Simulation summary

According to DFT (PBE), a (100)-oriented surface of tetragonal CoAgAl intermetallic in No. 107 (film 5.8 angstroms in thickness) has a vacuum work function of 4.18 eV. At the RPBE level, a (110)-oriented surface of tetragonal FeRu intermetallic in No. 123 (film 7.3 angstroms in thickness) (remark: doubtful) shows a vacuum work function of 4.71 eV.